Simulation summary

At the ωB97M-V//r2SCAN+rVV10 with a CCSD(T) cluster correction level, the etch step (*O)SiF3 + HF(g) + H2O(g) → *OH + H2O(g) + SiF4(g) (HF breaking the last Si-O back bond, with H2O as the proton's relay; once the site has reacted with 1 HF) on amorphous SiO2 (4.1 OH/nm²) (at a site where one Si atom starts bonded to F at 1.56, F at 1.57, F at 1.57, O at 1.59 Å, 1.45 nm² cell) (remark: not checked against measurements; one patch of a glass that a learned potential made; one site of one small amorphous model; the surface is metastable, as it has a lower form) shows a total co-adsorption energy of the two molecules in the initial state, negative for binding of -1.15 eV, an energy of the separated products relative to the separated reactants of -0.08 eV, a reaction energy from the separated reactants to the adsorbed products, before desorption of -0.94 eV and a co-desorption energy of the two gaseous products of 0.86 eV.